PBEsol on r²SCAN+rVV10 geometries gives an unsupported 8-cation-layer (100) slab cleaved from ferroelectric o-Hf0.5Zr0.5O2 (Pca21) (polar axis along c, alternating Hf and Zr planes, 2 H2O adsorbed per 26 Å² surface cell on each side) (remark: not checked against measurements; sensitive to the arrangement of H) a vacuum level step across the film (positive-polarization side minus negative-polarization side) of -0.40 eV.